Compound & Space group & System & Theory & Remark & Result \\
\hline
V3Co7 & C2/m & - & LDA & - & density of states within about 0.4 eV of the Fermi energy 1.030 states/eV per atom \\
Cd$_{3}$Sc$_{6}$SiZn$_{2}$ & Amm2, orthorhombic & - & r2SCAN+D3(BJ) & - & volume 19.6 Å³ per atom \\
AlCo$_{2}$Ir & - & thin (110)-oriented layer, approximately 7 Å thick, with Cu on the outermost Al sites & PBEsol & - & vacuum work function 5.06 eV \\
Rb3ZnH5 & I4/mcm & Sb substituting for Zn, 1 in 4 & AM05 & - & total magnetic moment per cell 1.002 Bohr magnetons; largest atomic spin magnetic moment 0.192 Bohr magnetons \\
C$_{2}$MoSiTi$_{2}$ & P6$_{3}$mc, hexagonal & neutral carbon vacancy (next to 6 Ti), relative to the pure elements, supercell of 48 atoms & r²SCAN & - & formation enthalpy 2.21 eV \\
Ag$_{3}$Al$_{4}$InLa$_{2}$ & P$\bar{4}$m2, tetragonal & substitutional cadmium impurity at the silver site (5-fold site), substitution level 1/12 & OFR2 & - & density of states within about 0.4 eV of the Fermi energy 0.443 states/eV per atom \\
Mg$_{3}$RhSc$_{4}$ & P4/mmm, tetragonal & neutral scandium vacancy (12-fold site), supercell of 32 atoms & r²SCAN & - & density of states within about 0.4 eV of the Fermi energy 0.807 states/eV per atom; spin polarization P close to the Fermi level 5.81 %; largest atomic spin magnetic moment 0.463 Bohr magnetons \\
BaRu2As2 & - & (101) film, about 8 Å thick (on the ordered crystal's own axes), with P for the outermost As & LDA & - & density of states within about 0.2 eV of the Fermi energy 0.808 states/eV per atom \\
CdSn3Se4 & R-3m & (10-10) surface, 4.8 Å film & HSE06 & - & computed bandgap 0.80 eV \\
Mg5Zn & R32 & neutral Zn vacancy, 48-atom cell, Zn-rich & HSE06 & doubtful: it includes the strain energy of another functional's geometry & formation enthalpy 0.92 eV \\
Ba4As & Pm-3m & - & HSE06 & - & ν$_{H}$ 0.248 \\
GeSi$_{2}$ & Amm2, orthorhombic & neutral germanium vacancy (next to 1 Ge and 3 Si), supercell of 36 atoms & r²SCAN & - & computed energy of the lowest unoccupied state relative to the highest occupied state 0.000 eV \\
Ge$_{2}$Mg$_{2}$S$_{2}$SeTe & Cm, monoclinic & - & M11-L & - & strong-absorption onset (α = 10 μm⁻¹) 2.370 eV; reflectivity at 589 nm 34.30 %; index of refraction n for 589 nm light 3.824; k at 589 nm 0.092; index of refraction n for 193 nm light 1.749; k at 193 nm 2.012 \\
WRh7 & Fm-3m & neutral B interstitial, 32-atom cell, Rh-rich & r2SCAN+rVV10 & doubtful: it includes the strain energy of another functional's geometry & formation enthalpy 0.03 eV \\
GaHf$_{6}$P$_{2}$(10$\bar{1}$0) surface & P$\bar{6}$2m, hexagonal & t$_{film}$ = 18.5 Å & r2SCAN+SOC & - & vacuum work function 3.77 eV \\
Pb$_{7}$S$_{5}$Se$_{2}$ & P$\bar{1}$, triclinic & neutral lead vacancy (site 2 of 4), relative to the pure elements, supercell of 28 atoms & PET-OMat-S (machine-learned potential) & - & formation enthalpy 1.90 eV \\